r²SCAN gives Mn3FePd4 (P2/m) (-0.5% biaxial strain in the (001) plane) a DOS near EF (about ±0.2 eV) of 0.471 states/eV per atom, a spin polarization around the Fermi energy of -50.43 % and a largest single-site spin moment (m_max) of 4.048 μ_B.

GGA-PBEsol predicts that YAuO2 (P63/mmc) (+1% biaxial strain in the (0001) plane) has a cell length a of 3.569 angstrom, a cell length c of 11.88 angstrom, a crystal density of 8.058 g/cm³, an average nearest-neighbour interatomic distance of 2.072 angstrom, a smallest first-neighbour distance of gold of 2.004 angstrom and a maximum first-shell bond length around gold of 2.004 angstrom.